We ran rev-vdW-DF2//r2SCAN+rVV10 on the reaction O-H* + SiH4 → O-SiH3* + H2 on amorphous Si₂N₂O (1.7 NH₂/nm², 3.4 OH/nm², 3.4 NH/nm²) (1.18 nm² cell) (remark: r2SCAN+rVV10 missed its lab check on barriers; its edge-sharing tetrahedra may be unusually reactive; one patch of a glass that a learned potential made; the slab has a lower form) and found that its surface reaction barrier starting from the adsorbed state is 1.35 eV and its transition-state level, with the zero of energy at the separated reactants is 1.10 eV. We ran LAK on r2SCAN geometries on a Zn atom (bonded to 4 O; 3.96 Å from the defect) at an O vacancy (charge 0; the missing O was bonded to 3 Ga; nearest metals Ga at 1.4 Å, Ga at 1.7 Å, Ga at 1.9 Å, Zn at 3.5 Å and Zn at 3.5 Å) in amorphous mixed oxide of indium, gallium and zinc in the atomic proportions 1:3:2 (remark: such values missed their lab check; a learned potential made the glass) and found that its ⁶⁷Zn quadrupole coupling C_Q (eQV_zz/h) is -11.8 MHz. We ran harmonic transition-state theory on optB88-vdW//rev-vdW-DF2 on the reaction Zr(N(CH3)2)2(Cp)* → Zr(N(CH3)2)(Cp)* + N(CH3)2* on Si-terminated ZrSi2(021) (axes c < a < b) (remark: the same calculation in rev-vdW-DF2 missed its lab check on barriers; the barrier may be far too high, as the path may not begin at the reactant's lowest pose) and found that its log10 of the forward rate constant in s⁻¹ at 200 °C is 9.6, its log10 of the forward rate constant in s⁻¹ at 300 °C is 10.2, its log10 of the forward rate constant in s⁻¹ at 400 °C is 10.7 and its lg(k_rev/s⁻¹) at 300 °C, site-normalised, unit coverages is 3.3. We ran PBE0-D3(BJ)//ωB97X-D3(BJ) on the gas-phase dissociative ionization e⁻ + Y(iPr-fmd) → Y⁺ + iPr-fmd + 2 e⁻ (iPr-fmd: N,N'-diisopropylformamidinato) (remark: not checked against measurements; a ground state's spin is unsure) and found that its thermochemical threshold Eth(0 K) is 10.74 eV. We ran RPBE//rev-vdW-DF2 on AlI₃ on Al/Ir-terminated IrAl(110) with 7.8 preadsorbed Cl atoms/nm² (1.02 nm² cell) (remark: the same calculation in rev-vdW-DF2 missed its lab check on clean surfaces; the layer rearranges into a higher form than its reference, and a lower one may exist) and found that its surface binding energy of the adsorbate, Eb (negative if bound) is 0.74 eV. When zb-Ga₀.₇₅Sc₀.₂₅N:Lu with Lu on 8.33% of cation sites (stress-free, one quasi-random Ga32Sc12Lu4N48 cell) is calculated with DFT (LDA) (remark: not checked against measurements), the unit-cell parameter a is 4.591 Å. When an ordered monolayer of the phosphonic acid C6H7O3P (R-PO(OH)2 → RPO3H* + ½ H2, R = phenyl) on bare W(110) (3.54 molecules per nm², 1 per cell) is calculated with BEEF-vdW on rev-vdW-DF2 geometries (remark: this kind of calculation missed its lab check; such changes were mostly too negative), the work function change upon coating is -2.18 eV. We ran DFT (r2SCAN) on an O atom (bonded to 1 Ga and 3 Zn; 2.58 Å from the defect) at an O vacancy holding two H (charge 0; as two H on metals; the missing O was bonded to 1 Ga and 3 Zn; nearest metals Zn at 1.6 Å, Ga at 1.9 Å, Zn at 1.9 Å, Zn at 3.0 Å and Zn at 3.2 Å) in amorphous Ga-Zn oxide (Ga:Zn = 1:2) (remark: such values missed their lab check; a learned potential made the glass) and found that its C_Q (e²qQ/h) of ¹⁷O is -2.36 MHz and its electric field gradient asymmetry parameter is 0.57. We ran PBE0-D3(BJ)//ωB97X-D3(BJ) on the reaction Fe(PF₃)₃(g) → Fe(PF₃)₂(g) + PF₃(g) (remark: not checked against measurements) and found that its bond cleavage energy at 0 K is 1.65 eV. When monoclinic (P21/c) ZrO2 with N on 3.12% of the anion sites and compensating vacancies on 1.56% of the O sites (clamped to the polar phase's (001) plane at -2% biaxial strain, in its own lowest orientation, Zr32O61N2 cell) is calculated with r2SCAN+rVV10, the mean atomic charge of Zr from Bader analysis is 2.66 e, the mean atomic charge of N from Bader analysis is -1.71 e and the mean atomic charge of O from Bader analysis is -1.34 e. We ran r2SCAN ΔSCF on r2SCAN+rVV10 geometries on an O atom (bonded to C, and to Ti of the surface; accepting an H bond from O) of intact adsorbed hexafluoroacetylacetone (enol) on bare TiN(100) (coverage 0.86 per nm²) (remark: its lab check passed, but had no case like this; at best metastable, as a reacted form is lower) and found that its O 1s core-level binding energy relative to EF (calibrated against one experimental peak) is 531.57 eV. When the band of the antisymmetric N-H stretch of hydrogen-bonded NH2 bonded to N (mixed with the N-H stretch of NH bonded to Mo and N; one mode per cell) at the reacting site after the step N-MoF5* + N2H4 → N-MoF4(NHNH2)* + HF (earlier: MoF6 binds at N-H and loses F as HF; one surface proton had also moved) on (0001)-oriented β-Si₃N₄ with 6.0 NH₂ and 6.0 NH surface species per nm² (1.5 nm² cell) is calculated with rev-vdW-DF2 (remark: such values missed their lab check in r2SCAN+rVV10; the product may have lower forms), the harmonic wavenumber is 3415 cm^-1.